Computed values

Within LDA, a (100) film of In2NP (about 8 Å thick (on the ordered crystal's own axes)) is found to have an electron affinity of 4.74 eV.
Within HSE06, the (111) cubic Rb$_2$SnBr$_6$ surface (film 12.7 angstroms in thickness) is found to have an electron affinity of 4.72 eV.